Simulation summary

## rhombohedral ordered Mg₀.₂₅Zn₀.₇₅S₀.₅Te₀.₅ (#160)
vdW-DF3-opt1 results
m_e*: 0.12 m_e

## tetragonal LiAgMoO₄ (#82)
DFT-LDA results
remark: doubtful
m_e*: 2.27 m_e

## monoclinic NaAgLi₂ZrO₄ (#8)
r2SCAN meta-GGA results
m_e*: 0.61 m_e

## tetragonal ordered In₀.₈Al₀.₂N (#119)
LAK results
m_e*: 0.10 m_e

## orthorhombic CsRbNiO₂ (#63)
DFT (PBEsol) results
m_e*: 4.43 m_e

## monoclinic Sr₆Sb₂AsBr₃ (#12)
mTASK results
remark: doubtful
m_e*: 0.46 m_e

## cubic HfAuGa (#216)
r2SCAN meta-GGA results
m_e*: 0.42 m_e

## cubic MgNbOsGa (#216)
r2SCAN meta-GGA results
m_e*: 0.36 m_e

## trigonal potassium hexafluorobismuthate (#149)
r2SCAN meta-GGA results
remark: doubtful: it relaxed to a cell whose proportions differ from the given one's by over 8%
m_e*: 1.62 m_e

## rhombohedral Ga₂LuAlS₆ (#146)
r2SCAN meta-GGA results
m_e*: 0.26 m_e

## cubic LiYPtSi (#216)
DFT (PBEsol) results
m_e*: 0.51 m_e

## rhombohedral LiRhSSe (#160)
r2SCAN meta-GGA results
m_e*: 0.35 m_e

## tetragonal Cs₄KCuO₂Te (#123)
r2SCAN meta-GGA results
m_e*: 0.49 m_e

## tetragonal Zn₂SnS₄ (#121)
PBEsol+U results
m_e*: 0.24 m_e

## tetragonal Li₂NaAuO (#123)
PBEsol+D3 results
remark: doubtful
m_e*: 0.28 m_e

## Mg3Ge2ZnO6 (Pm)
HSE06 hybrid DFT results
m_e*: 0.57 m_e

## cubic MgTiIrIn (#216)
N12 results
m_e*: 2.14 m_e

## rhombohedral Ba₂SrH₃O₃Br₃ (#146)
DFT-LDA results
m_e*: 0.34 m_e

## cubic TaPtGa (#216)
DFT (PBEsol) results
m_e*: 0.19 m_e

## monoclinic BiGaS₃ (#11)
HSE06 hybrid DFT results
m_e*: 0.42 m_e

## Al6TeO12 (R-3)
HSEsol results
m_e*: 0.53 m_e

## tetragonal RbLiMgTe₂ (#119)
r2SCAN meta-GGA results
m_e*: 0.23 m_e

## trigonal SrCaPCl (#156)
DFT (PBEsol) results
m_e*: 0.70 m_e

## cubic Sr₂YAuO₆ (#225)
optPBE-vdW results
remark: doubtful
m_e*: 0.48 m_e

## tetragonal ordered Cs₀.₅Rb₀.₅HI₂ (#97)
DFT (PBEsol) results
remark: doubtful
m_e*: 0.74 m_e

## orthorhombic GaAl₂P₂Sb (#44)
DFT (PBEsol) results
m_e*: 0.17 m_e

## rhombohedral K₅CuSbAs (#160)
r2SCAN meta-GGA results
m_e*: 0.23 m_e

## triclinic Sr₂Sc₂Si₂PN₅ (#1)
HLE17 results
m_e*: 2.99 m_e

## rhombohedral SrAl₂SnO₆ (#146)
DFT (PBEsol) results
m_e*: 0.36 m_e

## orthorhombic gallium arsenate (#65)
r2SCAN meta-GGA results
m_e*: 0.24 m_e

## orthorhombic FrNa₄Br₅ (#71)
mBEEF results
m_e*: 0.38 m_e

## tetragonal YGe₂NbO₈ (#82)
DFT (PBEsol) results
m_e*: 1.83 m_e